DFT results

Crystal  Case  Functional  Remark  Binding energy (positive if bound) relative to interstitial F 4.9 Å into the GaN (Fermi level at the CBM of GaN) [eV]
dangling bond on a Ga atom bonded to three N, with F added, near the interface of Si3N4 on the polar orientations of GaN  0.6 Å inside GaN from interface 1, Si3N4/GaN on the (0001) Ga face  r2SCAN  one site in one model; the defect moves or rebonds away from this site; the site was built around H, so may be tight; a lower structure may be missing; the passivant also bonds to other atoms; not checked against measurements  3.63